DFT results

r²SCAN predicts that titanium replacing silicon in tungsten disilicide (I4/mmm) (remark: not checked against measurements) has a formation energy relative to that of Ti's most stable site (extreme W-rich limit, where a native defect costs no energy) of 0.00 eV, a formation energy relative to that of Ti's most stable site (extreme Si-rich limit, where a native defect costs no energy) of 5.60 eV and a formation energy relative to that of Ti's most stable site (chemical potentials midway between their two extremes) of 1.46 eV.
r²SCAN gives titanium replacing molybdenum in molybdenum disilicide (I4/mmm) (remark: not checked against measurements) a formation energy relative to that of Ti's most stable site (extreme Mo-rich limit, where a native defect costs no energy) of 3.18 eV, a formation energy relative to that of Ti's most stable site (extreme Si-rich limit, where a native defect costs no energy) of 0.00 eV and a formation energy relative to that of Ti's most stable site (chemical potentials midway between their two extremes) of 0.00 eV.
PBEsol predicts that titanium replacing platinum in platinum silicide (Pnma) (remark: not checked against measurements; the crystal distorts easily, so it may depend on the cell) has a formation energy relative to that of Ti's most stable site (extreme Pt-rich limit, where a native defect costs no energy) of 0.00 eV, a formation energy relative to that of Ti's most stable site (extreme Si-rich limit, where a native defect costs no energy) of 0.00 eV and a formation energy relative to that of Ti's most stable site (chemical potentials midway between their two extremes) of 0.00 eV.
r²SCAN predicts that Ti on Zr's site in ZrSi2 (Cmcm) (remark: not checked against measurements) has a formation energy relative to that of Ti's most stable site (extreme Zr-rich limit, where a native defect costs no energy) of 0.37 eV, a formation energy relative to that of Ti's most stable site (extreme Si-rich limit, where a native defect costs no energy) of 0.00 eV and a formation energy relative to that of Ti's most stable site (chemical potentials midway between their two extremes) of 0.00 eV.
RPBE gives Ti on V's site in VSi2 (P6222) (remark: not checked against measurements) a formation energy relative to that of Ti's most stable site (extreme V-rich limit, where a native defect costs no energy) of 0.12 eV, a formation energy relative to that of Ti's most stable site (extreme Si-rich limit, where a native defect costs no energy) of 0.00 eV and a formation energy relative to that of Ti's most stable site (chemical potentials midway between their two extremes) of 0.00 eV.
r²SCAN gives titanium replacing copper in CuAl (C2/m) (copper site, Wyckoff 2a, monoclinic angle β = 125°) (remark: not checked against measurements) a formation energy relative to that of Ti's most stable site (extreme Cu-rich limit, where a native defect costs no energy) of 0.99 eV, a formation energy relative to that of Ti's most stable site (extreme Al-rich limit, where a native defect costs no energy) of 0.52 eV and a formation energy relative to that of Ti's most stable site (chemical potentials midway between their two extremes) of 0.54 eV.
r²SCAN predicts that titanium replacing aluminum in Ru2Al3 (I4/mmm) (2a sublattice of Al) (remark: not checked against measurements) has a formation energy relative to that of Ti's most stable site (extreme Ru-rich limit, where a native defect costs no energy) of 0.00 eV, a formation energy relative to that of Ti's most stable site (extreme Al-rich limit, where a native defect costs no energy) of 0.00 eV and a formation energy relative to that of Ti's most stable site (chemical potentials midway between their two extremes) of 0.00 eV.
PBEsol predicts that titanium replacing silicon in ruthenium monosilicide (Pm-3m) (remark: not checked against measurements) has a formation energy relative to that of Ti's most stable site (extreme Ru-rich limit, where a native defect costs no energy) of 0.00 eV, a formation energy relative to that of Ti's most stable site (extreme Si-rich limit, where a native defect costs no energy) of 0.73 eV and a formation energy relative to that of Ti's most stable site (chemical potentials midway between their two extremes) of 0.00 eV.
PBEsol predicts that Ti on Ru's site in RuAl (Pm-3m) (remark: not checked against measurements) has a formation energy relative to that of Ti's most stable site (extreme Ru-rich limit, where a native defect costs no energy) of 2.82 eV, a formation energy relative to that of Ti's most stable site (extreme Al-rich limit, where a native defect costs no energy) of 0.54 eV and a formation energy relative to that of Ti's most stable site (chemical potentials midway between their two extremes) of 1.68 eV.